First-principles data

compound  case  theory  remark  log10 of the uptake rate on Ru(0001) over that on SiOCH (150 °C)
bare Ru(0001) vs. methylated amorphous SiO2 standing in for SiOCH, σ(Si-CH3) = 2.8 nm⁻², σ(OH) = 1.4 nm⁻²  initial uptake of tricarbonyl(trimethylenemethane)ruthenium after the inhibitor aniline (100 Pa; a layer with a one-molecule gap in each cell wherever it stays), p_precursor = 10 Pa  transition-state theory on r2SCAN+rVV10 (no better than guessing on published processes)  this method missed its lab check on sticking probabilities; first steps on ideal surfaces, not a film's selectivity; one patch of a glass that a learned potential made; the slab may have a lower form; this approach missed its lab check on selectivity; uptake on Ru(0001) may be too high; uptake on SiOCH is rough  11.0